DFT results

r2SCAN meta-GGA predicts that MgAl2SnN4 in P-421c has a mass per unit volume of 4.35 g/cc, a signed distance to the hull of all other phases (positive above) of 81 meV atom⁻¹ and a cohesion energy of 4.90 eV/atom.
r2SCAN meta-GGA predicts that Ge1 Ti1 Y1 in P4/nmm has a mass per unit volume of 5.50 g/cc, a signed distance to the hull of all other phases (positive above) of -52 meV atom⁻¹, a cohesion energy of 5.04 eV/atom and an electronic DOS g(E_F) of 0.37 per eV per atom.
r2SCAN meta-GGA gives As3 Bi1 O9 in Cc a mass per unit volume of 4.50 g/cc, a signed distance to the hull of all other phases (positive above) of 45 meV atom⁻¹ and a cohesion energy of 4.07 eV/atom.
r2SCAN meta-GGA gives C1 N3 Nb1 Sc3 in I-43m a mass per unit volume of 5.17 g/cc, a cohesion energy of 6.80 eV/atom and an electronic DOS g(E_F) of 0.233 per eV per atom.
r2SCAN meta-GGA predicts that Li3MgCd2Te3Br3 in Pmn21 has a mass per unit volume of 4.04 g/cc, a signed distance to the hull of all other phases (positive above) of 36 meV atom⁻¹ and a cohesion energy of 2.82 eV/atom.
r2SCAN meta-GGA predicts that Nb3 O8 Tl1 in Immm has a mass per unit volume of 5.39 g/cc, a signed distance to the hull of all other phases (positive above) of 14 meV atom⁻¹ and a cohesion energy of 6.33 eV/atom.
r²SCANh gives Ba2Ta15O32 in R-3 a mass per unit volume of 9.34 g/cc.
r²SCAN+U predicts that Cu1 F6 Rb2 Sc1 in Fm-3m (no spin) has a mass per unit volume of 4.25 g/cc.
r2SCAN meta-GGA gives Cs2 Ge4 O9 in P6_3/m a mass per unit volume of 5.15 g/cc, a signed distance to the hull of all other phases (positive above) of -6 meV atom⁻¹ and a cohesion energy of 4.69 eV/atom.
r2SCAN meta-GGA predicts that Ga2 S3 in Imm2 has a mass per unit volume of 3.57 g/cc and a cohesion energy of 3.70 eV/atom. Experimentally, Ga2 S3 (Cc) has a cohesive energy of 3.92 eV per atom (heats of formation). Experimentally, Ga2 S3 (α, monoclinic, Cc) has a density of 3.74 g/cm³.
r2SCAN meta-GGA gives Ba1 Ge1 N1 Os1 Sc2 Th1 in P4/nmm a mass per unit volume of 7.85 g/cc, a signed distance to the hull of all other phases (positive above) of 109 meV atom⁻¹, a cohesion energy of 5.63 eV/atom and an electronic DOS g(E_F) of 0.35 per eV per atom.
r²SCAN+D4 predicts that Ge1 Se27 Ta52 in I4 has a mass per unit volume of 9.70 g/cc and an electronic DOS g(E_F) of 0.60 per eV per atom.